Calculated properties

Task: estimate the DFT-PBE result for a sheet of CrNbSe4 (P2/m) (2 layers).
Answer: DOS near E$_{F}$ (about ±0.2 eV) 0.340 states/eV per atom, near-E$_{F}$ spin polarization 8.04 % and largest atomic spin magnetic moment 2.976 μ_B

Q: What does DFT (LDA) give for IrO$_{4}$Ti (Cmmm, orthorhombic)?
A: The DOS near E$_{F}$ (about ±0.2 eV) is 0.373 states/eV per atom.